Computed values

Cl-terminated Si(100)-(2×1) (one Cl per dimer atom), etch step (*Si)2(*SiCl)Si• + COF2(g) → (*Si)2(*SiCl)SiF + COF(g) (the dangling bond taking F from COF2), in-plane cell area of 1.18 nm²; transition-state theory on RPBE//r2SCAN+rVV10 (remark: r2SCAN+rVV10 missed its lab check on barriers; semilocal DFT tends to lower or remove radicals' barriers); log10 of the reaction rate per free site in s⁻¹ from the gas phase at 1 Torr and 25 °C -15.3; log10 of the reaction rate per free site in s⁻¹ from the gas phase at 1 Torr and 250 °C -7.4; log10 of the reaction rate per free site in s⁻¹ from the gas phase at 1 Torr and 600 °C -2.9